Computed values

crystal & symmetry & system & theory & remark & result \\
\hline
Zn_4 on low-temperature (α) cristobalite SiO$_{2}$(101), 4.9 F·nm⁻² & - & without surface reaction & HSE06+D3(BJ)//r²SCAN+rVV10 & the same calculation in r2SCAN+rVV10 missed its lab check; the flat form may be barely stable, or a saddle; the flat form isn't level & energy of the heaped or upright form less the flat-lying form -0.34 eV \\
gas-phase conversion of GeCl$_{3}$F to GeCl$_{2}$F$_{2}$ via protonolysis by HF with release of HCl & - & - & ωB97M-V//ωB97X-D3(BJ) & - & Eckart tunneling factor at the highest transition state (100 °C) 1.1; Eckart tunneling factor at the highest transition state (200 °C) 1.1; Eckart tunneling factor at the highest transition state (300 °C) 1.1; Eckart tunneling factor at the highest transition state (400 °C) 1 \\
O vacancy with 2 N in place of 2 O beside it near the interface of Al2O3 on GaN(0001) & - & depth 0.8 Å in a-Al$_{2}$O$_{3}$ from interface 1 with the Ga face (0001) of GaN & HISS & one site in one model; a metastable level in HSE06; the defect moves or rebonds away from this site; includes a wider rearrangement of the stack; the same calculation in HSE06 missed its lab check & transition level above valence band of GaN (+1/0) 1.04 eV \\
chromium ad-atom on a free-standing InSe sheet one layer thick & - & - & rev-vdW-DF2 & - & most stable charge with Fermi level in mid gap 1 e \\
rutile SnO$_{2}$ & P4$_{2}$/mnm, #136 & Mn incorporated on the Sn sublattice (Mn$_\text{Sn}$), defect conc. 1E20/cm³, zero charge, 3 unpaired e⁻, directional avg. & HSE06 (partly with r²SCAN force constants) + T-matrix and Boltzmann transport & the same calculation in r2SCAN missed its lab check; leaves out scattering by the defect's spin or reorientation & lattice thermal conductivity at 200 K 65.7 W/(m K); lattice thermal conductivity at 400 K 30.3 W/(m K); lattice thermal conductivity at 600 K 19.6 W/(m K) \\
Si & - & vanadium at an interstitial site complexed with an Au substitutional, charge -1, spin 3/2, about C3v symmetry, nucleus: Au with 4 Si at 2.31 to 2.46 Å and 1 V at 2.61 Å, part of the defect, 2.61 Å from the atom with the most spin & DD-PBE0 on HSE06 geometries & sensitive to the k-mesh & net spin on the atom (in its Voronoi cell) -0.034 electrons \\
hydroxylated monoclinic HfO$_{2}$($\bar{1}$11) with 2.3 terminal OH and 2.3 bridging OH per nm² & - & one impact of a neutral 25 eV Ar atom, incident along the normal, aimed at a point 0.1 Å from the highest Hf atom, on a line that passes 1.78 Å from O 0.7 Å below the top and 0.10 Å from Hf 1.7 Å below the top, slab at 0 K, depths below the host's highest atom, negative above it & r²SCAN molecular dynamics & the total energy wasn't well conserved; one trajectory, not a mean & kinetic energy of the slab (at 39.7 fs) 11.96 eV; kinetic energy of the slab (at 48.7 fs) 11.16 eV; kinetic energy of the slab (at 57.7 fs) 10.04 eV; kinetic energy of the slab (at 98.2 fs) 5.64 eV; kinetic energy of the slab (at 503.8 fs) 4.68 eV \\
hydroxylated hexagonal La2O3(0001), with 10.0 OH per nm² & - & Ta atom (in C8H24N4Ta; bonded to 4 N, and to 2 O of the surface) of the adsorbed product of the step O-H* + Ta(NMe2)5 → O-Ta(NMe2)4* + HNMe2, coverage 0.83 per nm² & r²SCAN on r²SCAN+rVV10 geometries & one of several forms of this termination; the surface is metastable, as it has a lower form; the product may have lower forms; a little less sure, as it converged slowly & Bader charge of Ta (with the core hole, counting its charge) 2.45 e; adsorbate's gain of Bader electrons with the core hole (which overstates the charge transfer) 0.36 \\
amorphous In-Ga-Zn oxide (In:Ga:Zn = 3:2:1) & - & O atom (bonded to 3 In and 1 Zn; to 2 In and 1 Zn without the defect; 2.63 Å from the defect) at interstitial H (charge -1; as H on metal; nearest metals Zn at 1.7 Å, Zn at 1.8 Å, Ga at 3.1 Å, Zn at 3.1 Å and Ga at 3.2 Å) & LAK on r²SCAN geometries & such values missed their lab check; a learned potential made the glass; usually not the lowest form at this charge & quadrupole coupling C_Q of ¹⁷O 1.84 MHz \\
clean (100)-oriented MgO surface & - & C atom (bonded to 2 H, O and C; one of 4 alike) of intact adsorbed Si(OEt)4, θ = 0.71 nm⁻² & PBEsol ΔSCF on r²SCAN+rVV10 geometries & not checked against measurements & core-level C 1s binding-energy shift (relative to C bonded to 2 H, O and C in gaseous Si(OEt)4) -1.06 eV \\
ZrN & Fm-3m & Ir migration by the vacancy mechanism, on Zr's site, paired with a vacancy of Zr & RPBE on r²SCAN geometries & not checked against measurements; activation energies built on it missed their lab check & migration barrier (in all three dimensions) 2.40 eV; top of the highest hop in which the guest moves (above the lowest guest-vacancy pair) 2.40 eV \\
zinc-blende GaAs & F-43m & N on As's site next to Si on Ga's site, charge -1, Cs symmetry & PBEsol at r²SCAN's lattice & - & bond length Si-N (at the defect, 64-site cell, one k-point) 1.736 Å \\